Computed values

Compound & Space group & System & Functional & N₂ adsorption energy (HSE06+D4) [eV] & H₂O adsorption energy (HSE06+D4) [eV] & HSE06-D4 relative adsorption energy ΔΔE_ads(N₂ − H₂O) [eV] \\
\hline
ZnBeTe₂ (110) & #122 & slab: large & the study of adsorption in HSE06+D4 (starting from r²SCAN+rVV10's structures) & -0.35 & -1.17 & 0.82 \\